DFT results

When orthorhombic BaZn2 (Imma) is calculated with r2SCAN, the spectral reflectance R(λ) at 450 nm is 62 %, the spectral reflectance R(λ) at 550 nm is 56 %, the spectral reflectance R(λ) at 633 nm is 53 % and the spectral reflectance R(λ) at 650 nm is 53 %.